First-principles data

Within DFT-r2SCAN, NaBaAgSnTe3S (space group P1) (remark: doubtful: the cell and its end members may not have kept one structure) is found to have an energy of mixing from NaBaAgSnS4 and NaBaAgSnTe4 in the I-4 structure of 14.57 meV/atom.